Simulation summary

With rev-vdW-DF2, we obtain for HCHO adsorbed on Mo(111) a ΔZPE_ads of 0.06 eV, a net charge of the adsorbed species by Bader analysis of -0.96 e, a ΔΦ upon adsorption (1 adsorbate per 1.2 nm²) of -0.08 eV and a wavenumber of the stiffest harmonic adsorbate mode of 2946 1/cm.
Calculations on zinc- and zirconium-codoped wurtzite AlN, with 25% and 25% of cation sites occupied, respectively (cell and ions relaxed to zero stress, one Al24Zn12Zr12N48 SQS cell, single ferroelectric domain) with LDA (remark: not checked against measurements) yield an elastic stiffness C11 of 277 GPa, an elastic stiffness C12 of 149 GPa, an elastic stiffness C13 of 133 GPa, an elastic stiffness C33 of 208 GPa and an elastic stiffness C44 of 82 GPa.
Calculations on a H-for-O substitution (H_O) in monoclinic Ga2O3 (1×10²⁰ cm⁻³ defects of charge +1 on threefold O sites shared by two Ga-centered tetrahedra, ignoring phonon scattering by free carriers, mean over all directions) with r²SCAN + T-matrix and Boltzmann transport (remark: this method missed its lab check on dopants that give free carriers; the defect's scattering is probably a little low) yield a lattice thermal conductivity at 300 K with defect scattering from force-constant changes only of 16.8 W/mK.
With ωB97M-V//ωB97X-D3(BJ), we obtain for the Pd(OH) + O⁻ channel of DEA to gaseous PdO(OH) (remark: not checked against measurements; unsure, as CCSD(T) disagrees) a thermodynamic threshold (T = 0 K) of 1.03 eV.
With r2SCAN, we obtain for Ge at the Σ5 (210)[001] symmetric tilt grain boundary in fcc Cu (most stable site, one solute atom per 0.86 nm²) a shortest Ge-Cu distance from the solute of 2.27 Å, a Bader partial charge of the Ge impurity atom of -0.05 e and a Voronoi volume V_V of solute Ge of 12.2 Å3.
Calculations on the gas-phase dissociation nBuOH → CH2CH2OH + C2H5 (parent molecule: 1-butanol) with B2GP-PLYP-D3(BJ)//ωB97X-D3(BJ) (remark: not checked against measurements) yield a D_0 of 3.63 eV.
With RPBE//rev-vdW-DF2, we obtain for the reaction CH3CCHC(CH3)O* → CH3CCHCCH3* + O* on Al/Ir-terminated IrAl(110) (remark: not checked against measurements) a ΔE of reaction with adsorbates at infinite separation of -0.50 eV.
Calculations on interstitial B (B_i) in wurtzite CdS (P63mc) (under the most favourable growth conditions for the dopant, Δμ_B = -0.11 eV relative to the elemental phase) with r²SCAN+rVV10 with HSE06 band edges (remark: a lower state may be missing; an unsure finite-size correction; not checked against measurements) yield an E_f(q = +3, E_F = E_VBM) of -0.74 eV and a formation energy for E_F in the middle of the band gap of 2.60 eV.
With harmonic transition-state theory on optB88-vdW//rev-vdW-DF2, we obtain for the reaction Ru(tmm)(CO)3* → Ru(CO)3* + tmm* on Ru(0001) precovered with 10.1 H per nm² (1.59 nm² cell, tmm: trimethylenemethane) (remark: the same calculation in rev-vdW-DF2 missed its lab check on clean surfaces' barriers; an adsorbed state may be short-lived; the search may have missed a lower arrangement of the layer; DFT didn't follow the whole path; may be too fast, as any rise to the separated fragments isn't counted) a log10(k_f/s⁻¹) at 200 °C of 7.6, a log10(k_f/s⁻¹) at 300 °C of 8.5 and a log10(k_f/s⁻¹) at 400 °C of 9.1.
With LAK on r²SCAN geometries, we obtain for an In atom (bonded to 5 O; 3.95 Å from the defect) at an O vacancy holding one H (charge +1; as H on metal; the missing O was bonded to 1 In, 1 Ga and 2 Zn; nearest metals Ga at 1.8 Å, Zn at 2.0 Å, In at 2.1 Å, Zn at 2.7 Å and Zn at 3.0 Å) in amorphous In-Ga-Zn oxide (In:Ga:Zn = 5:1:6) (remark: such values missed their lab check, which had only other elements; a learned potential made the glass) a ¹¹⁵In quadrupole coupling C_Q (eQV_zz/h) of 186 MHz.
Calculations on the gas-phase dissociative ionization e⁻ + nBu → 1-C4H8⁺ + H + 2 e⁻ (parent molecule: butyl radical) with B2GP-PLYP-D3(BJ)//ωB97X-D3(BJ) (remark: not checked against measurements) yield a thermodynamic threshold (T = 0 K) of 10.73 eV.
With HSE06, we obtain for interstitial Y (Y_i) in Si (charge +2, spin 1/2, about C3v symmetry, nucleus: Si with 4 Si at 2.31 to 2.35 Å, 4.86 Å from the atom with the most spin) (remark: the isotropic part lacks core polarization) an eigenvalue of A(²⁹Si) closest to zero of -14.4 MHz, an intermediate-magnitude principal value of the ²⁹Si hyperfine tensor of -14.9 MHz and a ²⁹Si principal hyperfine coupling constant of largest magnitude of -14.9 MHz.
With HSE06 on r²SCAN geometries, we obtain for an O atom (bonded to 3 In and 1 Zn; 2.61 Å from the defect) at an O vacancy holding one H (charge -1; as H on metal; the missing O was bonded to 3 In and 1 Ga; nearest metals Ga at 1.6 Å, In at 2.2 Å, In at 2.4 Å, In at 2.5 Å and Ga at 3.4 Å) in amorphous phase of In-Ga-Zn-O with 2:1:2 cation stoichiometry (remark: such values missed their lab check; a learned potential made the glass; the structure isn't a minimum in HSE06; it may ionize in a larger cell; metals trap two of the electrons, and in HSE06 such forms are almost never as stable as charge +1) a ¹⁷O NMR quadrupolar coupling parameter C_Q of -1.57 MHz.
Calculations on a Nb-for-Si substitution (Nb_Si) in α-quartz SiO2 with r²SCAN with HSE06 band edges (remark: this method missed its lab check) yield a highest stable charge q of 1 e and a lowest value of q among the stable charge states of -2 e.
With B2GP-PLYP-D3(BJ)//ωB97X-D3(BJ), we obtain for the gas-phase dissociative ionization e⁻ + RhCp(C2Me2)(CO) → RhCp(C2Me2) + CO⁺ + 2 e⁻ (C2Me2: 2-butyne) (remark: not checked against measurements) a thermodynamic threshold (T = 0 K) of 15.40 eV.
With HSE06, we obtain for polar Pca2₁ ZrO2 with cation-site fractions of 6.25% Sc and 3.12% Mo (fully relaxed, single Zr29Sc2MoO64 SQS) an average low-frequency dielectric constant at constant strain of 26.1, a static dielectric constant along the long a axis at fixed strain of 21.2, a static relative permittivity ε_r along the b axis at constant strain of 28.2 and a static dielectric constant along the polar c axis at fixed strain of 28.9.
Calculations on the 180° domain wall on (10-10) in wurtzite Zn0.833Mg0.167O (the zigzag inversion boundary IDB*, one random arrangement of 216 sites) with r²SCAN+rVV10 yield an average zinc bond length within a domain of 1.969 Å, an average magnesium bond length within a domain of 1.959 Å, an average length of the bonds formed by Zn at the domain boundary of 1.967 Å and an average length of the bonds formed by Mg at the domain boundary of 1.956 Å.
Calculations on the reaction cyclo[CH2CHCHCHCHCH]* → C6H6* + H* on Al-terminated Al3Ti(110) with r²SCAN+rVV10//rev-vdW-DF2 (remark: the same calculation in rev-vdW-DF2 missed its lab check) yield a forward activation barrier from the adsorbed reactant of 0.82 eV.
Calculations on an O atom (neighbours In at 2.12 Å (which has 5 O), In at 2.16 Å (6 O), In at 2.25 Å (6 O), In at 2.37 Å (6 O)) in amorphous phase of In-Ga-Zn-O with 4:2:3 cation stoichiometry (quenched structure 1, no defects, broadening of 1 eV, energy axis shifted so the ZnO peak matches experiment) with r²SCAN with a full core hole (remark: not checked against measurements; a learned potential made the glass) yield an O K-edge absorption intensity at the top of peak 1 of 2 (as a cross section) of 1.14 Mb and a X-ray absorption cross-section σ at the 2nd of 2 O K-edge peaks of 0.73 Mb.
Calculations on substitutional N on the O site in amorphous Ga-Zn-O (Ga:Zn = 5:1) (O site originally coordinated by two Ga (1.80, 1.83 Å) and one Zn (2.03 Å), Fermi level at the CBM, referenced to ½N2 and ½O2) with DD-PBE0 (remark: a learned potential made the glass; not checked against measurements, and a related check on crystals missed; a single hole may be bound too weakly; one site in one model) yield an E_f (q = 0) of 4.93 eV.
With RPBE//rev-vdW-DF2, we obtain for NbF4 adsorbate on NbSi2(10-12), Si-terminated (remark: the same calculation in rev-vdW-DF2 missed its lab check; some starts fell apart, so it may be short-lived) a chemisorption or physisorption energy (negative if bound) of -1.26 eV and an E_f [reference phases: Nb(s), HF(g), H2(g)] of -4.17 eV.
With optB88-vdW//rev-vdW-DF2, we obtain for the decomposition of surface-bound NH2N to surface-bound NH2 and nitrogen adatom on Ni(111) (remark: the same calculation in rev-vdW-DF2 missed its lab check) a forward activation barrier from the adsorbed reactant of 0.82 eV.
With LDA, we obtain for boron-doped wurtzite AlN (25% of cation sites) with dopants only in alternate basal planes (fully relaxed Al36B12N48 supercell, single-domain) (remark: the same calculation in r2SCAN+rVV10 missed its lab check) a d33 of 5.2 pm/V, a d31 of -2.1 pm/V, a d15 of -2.7 pm/V and an effective piezoelectric coefficient d33,f of a clamped film along c of 3.90 pm/V.
With r²SCAN+rVV10, we obtain for the reaction O-H* + Zr(NMe2)4 → O-Zr(NMe2)3* + HNMe2 (Zr(NMe2)4 = tetrakis(dimethylamido)zirconium) on hydroxylated m-ZrO2(-111) with 4.5 × 10¹⁴ bridging OH/cm² (slab cell with a surface area of 1.33 nm²) a d(Zr–O) of the new bond in the product of 2.20 Å.
Calculations on the reaction MoCl4* + H2 → MoHCl3* + HCl on Cu2O(100) with 5.6 bridging OH per nm² (a model of copper's native oxide), carrying the product of O-H* + MoCl5 → O-MoCl4* + HCl (1.43 nm² cell, gas at 10 Pa) with transition-state theory on optB88-vdW//r²SCAN+rVV10 (remark: not checked against measurements; a lower path may exist) yield an Arrhenius activation energy referenced to the adsorbed state at 250 °C of 1.12 eV, a log10(k/s⁻¹) from the adsorbed state at 250 °C of 0.7, a log10 of the reverse rate constant in s⁻¹ at 250 °C of 11.5 and a log10 of the reaction probability at 250 °C of -13.9.
With PBEsol, we obtain for lithium- and indium-codoped wurtzite ZnO, with 25% and 25% of cation sites occupied, respectively (fully relaxed, single Zn24Li12In12O48 SQS) (remark: not checked against measurements) a lattice constant a of 3.315 Å and a unit-cell parameter c of 5.137 Å.
With r²SCAN+rVV10//rev-vdW-DF2, we obtain for the reaction SiHBr2* → SiBr2* + H* on Si-terminated TaSi2(10-12) (remark: not checked against measurements) a ΔE of reaction with adsorbates at infinite separation of -0.10 eV.
With PBE0-D3(BJ), we obtain for the gas-phase reaction ZnH(OEt) → ZnH2 + MeCHO (remark: not checked against measurements) an enthalpy of activation at 298 K (one step) of 135.5 kJ mol⁻¹ and a ΔS‡ (298 K, 1 bar), one step of -8 J/(mol K).
Calculations on the etch step (*Ge)(*GeH)(*Si)SiH + F2(g) → (*Ge)(*Si)SiHF + *GeHF (F2 breaking the Si-Ge dimer bond) on Si0.5Ge0.5(100)-(2×1), with one H on each dimer atom (at a site where one Si atom starts bonded to H at 1.49, Si at 2.36, Ge at 2.40, Ge at 2.45 Å, 1.22 nm² cell) with ωB97M-V//r²SCAN+rVV10 (remark: not checked against measurements; one random arrangement of the alloy) yield a reaction energy with the separated reactants as the zero of energy of -7.22 eV and a reaction energy ΔE = E(product) − E(separated reactants), most favorable site found of -7.30 eV.
Calculations on the aqueous cleavage of the Si-Si bond of Si(OSiH3)(SiH3)2-SiH3 (a cluster model of silicon under its native oxide) by F⁻ (with 3 extra explicit water molecules and 1 M etchant, via an associative route) with PBE0-D3(BJ)/SMD//B3LYP-D4 (remark: this method missed its lab check; the change with temperature is unreliable) yield a log₁₀(k_TST/s⁻¹) per bond (80 °C, [etchant] = 1 M) of -3.8.
Calculations on an O atom (bonded to 4 In; 2.94 Å from the defect) at an O vacancy holding two H (charge +2; as one H on metal and a hydroxyl; the missing O was bonded to 4 In; nearest metals In at 2.1 Å, In at 2.2 Å, In at 2.3 Å, In at 2.6 Å and In at 3.6 Å) in a-InGaO (In:Ga = 2:1) with LAK on r²SCAN geometries (remark: such values missed their lab check; a learned potential made the glass; the sign means little, as η is near 1) yield a ¹⁷O NMR quadrupolar coupling parameter C_Q of -1.72 MHz.
With transition-state theory on PBEsol, we obtain for a single Ru adatom on Ir(110) (remark: the same calculation in r2SCAN+rVV10 missed its lab check on barriers; functionals disagree on its spin) a surface-diffusion hop rate per path, second-lowest-barrier direction, 25 °C of 2.2e-17 s⁻¹, a surface-diffusion hop rate per path, second-lowest-barrier direction, 100 °C of 1.3e-11 s⁻¹, a surface-diffusion hop rate per path, second-lowest-barrier direction, 250 °C of 5e-05 s⁻¹ and a surface-diffusion hop rate per path, second-lowest-barrier direction, 400 °C of 0.23 s⁻¹.